First-principles data

* tetragonal Hf₈N₅ (space group P-4m2), neutral nitrogen-site vacancy (VN) (site 1 of 4), supercell of 26 atoms: DFT-PBEsol DOS within ~0.4 eV of E_F 0.516 states/eV per atom
* orthorhombic TaFeP (space group Pnma): DFT (LDA) DOS within ~0.4 eV of E_F 0.418 states/eV per atom